Computed values

| crystal | symmetry | system | theory | result | measured |
|---|---|---|---|---|---|
| monoclinic ZnTiMoO6 | Cm | - | DFT (LDA) | crystal density 5.010 g cm⁻³; mean distance to the closest neighbouring atom 1.811 angstrom; unit-cell parameter a 9.482 angstrom; length of lattice vector b 3.670 angstrom; cell parameter along the c axis 6.357 angstrom; β angle of the conventional unit cell 113.9 ° | - |
| trigonal WSnTe4 | P3m1 | - | r2SCAN+rVV10 | crystal density 7.651 g cm⁻³; mean distance to the closest neighbouring atom 2.835 angstrom; unit-cell parameter a 3.856 angstrom; cell parameter along the c axis 13.70 angstrom; average of the 3 shortest interatomic distances from the Te site 2.835 angstrom | - |
| tetragonal ZrWN2 | P4/mmm | - | DFT-PBEsol | crystal density 11.62 g cm⁻³; mean distance to the closest neighbouring atom 2.211 angstrom; unit-cell parameter a 3.129 angstrom; cell parameter along the c axis 4.423 angstrom; average of the 6 shortest interatomic distances from the W site 2.212 angstrom | - |
| trigonal WNbS2Se2 | P3m1 | - | PBE+D3(BJ) | crystal density 7.213 g cm⁻³; mean distance to the closest neighbouring atom 2.477 angstrom; unit-cell parameter a 3.284 angstrom; cell parameter along the c axis 12.29 angstrom; average of the 6 shortest interatomic distances from the W site 2.484 angstrom | - |
| cubic Ba7CaHf8O24 | Pm-3m | - | DFT-PBE | crystal density 7.893 g cm⁻³; mean distance to the closest neighbouring atom 2.269 angstrom; unit-cell parameter a 8.396 angstrom; average of the 6 shortest interatomic distances from the Hf site 2.099 angstrom | - |
| cubic FeCoPd2 | Fm-3m | - | DFT-PBEsol | crystal density 10.35 g cm⁻³; mean distance to the closest neighbouring atom 2.575 angstrom; unit-cell parameter a 5.946 angstrom; average of the 8 shortest interatomic distances from the Pd site 2.575 angstrom | - |
| CsCl-type BePd | - | - | DFT-PBE | crystal density 8.455 g cm⁻³; mean distance to the closest neighbouring atom 2.451 angstrom; unit-cell parameter a 2.830 angstrom; average of the 8 shortest interatomic distances from the Be site 2.451 angstrom | density = 8.54 g/cm³ (X-ray density), a = 2.813 Å (CsCl type) |
| Hf2S3Se | P3m1 | - | rev-vdW-DF2 | crystal density 6.402 g cm⁻³; mean distance to the closest neighbouring atom 2.564 angstrom; unit-cell parameter a 3.646 angstrom; cell parameter along the c axis 11.99 angstrom; average of the 6 shortest interatomic distances from the Hf site 2.576 angstrom | - |
| Al3B5As8 | P3m1 | - | r2SCAN+D3(BJ) | crystal density 4.546 g cm⁻³; mean distance to the closest neighbouring atom 2.124 angstrom; unit-cell parameter a 3.413 angstrom; cell parameter along the c axis 26.59 angstrom; avg. 1NN shell distance (As site) 2.250 angstrom | - |
| tetragonal MgSe2 | I4/mmm | - | PBE+D3(BJ) | crystal density 4.830 g cm⁻³; mean distance to the closest neighbouring atom 2.639 angstrom; unit-cell parameter a 3.617 angstrom; cell parameter along the c axis 9.578 angstrom; average of the 8 shortest interatomic distances from the Mg site 2.854 angstrom | - |
| hexagonal ScYO3 | P6_3/mmc | - | DFT-PBEsol | crystal density 4.384 g cm⁻³; mean distance to the closest neighbouring atom 2.167 angstrom; unit-cell parameter a 3.566 angstrom; cell parameter along the c axis 12.51 angstrom; average of the 5 shortest interatomic distances from the Y site 2.131 angstrom | ScYO3 (perovskite, Pnma): density = 4.931 g/cm³ (from unit-cell volume) |
| full-Heusler NbFe2Al | Fm-3m | +0.75% biaxial strain in the (001) plane | DFT-PBE | crystal density 7.386 g cm⁻³; mean distance to the closest neighbouring atom 2.567 angstrom; minimum first-shell coordination distance d_min of Al 2.567 angstrom; longest Al–X distance (X = first-shell neighbor) 2.567 angstrom; out-of-plane strain normal to (001) -0.470 % | - |